HSE06 at r²SCAN's lattice gives a Si_Al-N_O pair in rhombohedral perovskite lanthanum aluminate (charge state +1, C1 symmetry) an average Si–O bond length over 5 bonds to the defect Si of 1.815 Å and a N-Si bond distance at the defect site of 1.840 Å.